Simulation summary

- orthorhombic Ca3MgO4 in Cmmm, #65: derived from r2SCAN and from AFQMC on cohesion (with the RPA's size correction) AFQMC cohesive energy per unit volume 0.421 eV/Å³
- rhombohedral LiSbSe2 in R-3m, #166: derived from r2SCAN and from AFQMC on cohesion (with the RPA's size correction) AFQMC cohesive energy per unit volume 0.134 eV/Å³
- tetragonal Li2PbSiO4 in I-42m, #121: derived from r2SCAN and from AFQMC on cohesion (with the RPA's size correction) AFQMC cohesive energy per unit volume 0.449 eV/Å³